Simulation summary

Calculations on Ca3SeO6 in R-3 with r2SCAN yield a bulk modulus B of 126 GPa. With PET-OMat-S (machine-learned potential), we obtain for Ti2PtSiGe in Immm a bulk modulus B of 151 GPa.